ordered Mg0.5Hg0.5S [I-42d], Cl-for-S substitution (Cl_S), on 1 of 16 sublattice sites by HSE06 (remark: doubtful: it includes the strain energy of another functional's geometry) => substitution energy 0.43 eV
MgPd5Ag4 [P4/mmm] by rMS-RPBEl (remark: doubtful: it includes the strain energy of another functional's geometry) => E_f -0.16 eV/atom
TiSi2C3 [Cm], neutral C-site vacancy (V_C) (site 4 of 6), 48-atom simulation cell by HSE06 => mean radial shift ⟨Δr⟩ of the defect's first neighbours (negative if inward) -0.053 Å, largest atomic shift in the host crystal 0.417 Å
(0 1 0) Ca7Pd2Au2 surface [Imm2], 15.2-Å-thick slab by HSE06 => density of electronic states g(E) within roughly 0.2 eV on either side of the Fermi level 0.484 states/eV per atom